Q: What does r²SCAN give for H_i in a melt-quenched a-InGaZnO4 model, dT/dt = -270 K/ps during the quench (q = -1, O–H group with O–Ga = 1.92, 2.12 Å, O–Zn = 2.28 Å, H···O = 1.64 Å to the next O) (remark: a learned potential made the glass; this method's wavenumbers just missed their lab check)?
A: The calculated harmonic O-H stretch frequency is 2788 cm-1, the r(O–H) is 1.014 Å and the QTAIM charge of H is 0.63 e.